Computed values

- W$_{2}$LiNaN$_{2}$F$_{8}$ (P$\bar{4}$m2): DFT (PBE) average volume per atom 16.0 Å³ per atom
- ThRb$_{2}$Cs$_{3}$P$_{3}$ (C2/m), temperature: 300: Boltzmann equation in r2SCAN+rVV10 average κ$_{L}$ at 300 K (BTE, r2SCAN) 0.32 W m⁻¹ K⁻¹
- CsI$_{3}$Br (P$\bar{6}$m2): r2SCAN+rVV10 average volume per atom 44.1 Å³ per atom
- LaRhCd (P-62m): DFT (r2SCAN) net magnetization 0.00 μB per atom